{"formula": "alpha-cristobalite SiO2 (101) surface carrying 4.9 × 10¹⁴ single silanols/cm²", "case": "band of the O-H stretch of OH bonded to Si (one mode per cell) at the reacting site after the step O-HfCl3* + HCOOH → O-HfCl2(O2CH)* + HCl (earlier: HfCl4 binds at O-H and loses Cl as HCl), supercell cross-section 1.6 nm²", "xc": "GGA-PBEsol", "remark": "not checked against measurements; another conformer than in r2SCAN+rVV10; the product may have lower forms; rough, from few k-points", "infrared intensity (per cell, summed over both in-plane directions) [km/mol]": 390}